First-principles data

Mo1 Se4 Te4 W3 in No. 6, neutral missing tellurium atom (site 2 of 4), 24-atom cell, from the pure elements by r2SCAN+rVV10 → formation energy 2.9 eV
Al1 As1 Ga2 P2 in No. 156, substitutional germanium impurity at the aluminum site, 1 in 4 by LAK (remark: doubtful: it includes the strain energy of another functional's geometry) → substitution energy 2.3 eV
Tl in P63/mmc, (0001) surface, 5.6 Å film by DFT-r2SCAN (remark: doubtful: it includes the strain energy of another functional's geometry) → surface energy 0.4 J/m2 [experimental value: Tl (phase not stated): mean surface energy = 0.562 J/m² (525 to 559 K)]
rock-salt AgCl in Fm-3m, Cd substituting for Ag, 1 in 16 by TPSS (remark: doubtful: it includes the strain energy of another functional's geometry) → substitution energy -0.1 eV